Formula & Symmetry & Method & Result \\
\hline
Sn2Ge3S2Te3 & Cm & hybrid DFT (HSE06) & calculated band gap 0.78 eV \\
KNa4I5 & Immm & DFT (PBEsol) & E_f -1.45 eV atom⁻¹ \\